{"formula": "LiFeSe2", "sg": "P1", "xc": "r2SCAN+rVV10", "elastic shear modulus [GPa]": 12, "elastic modulus (E) [GPa]": 33}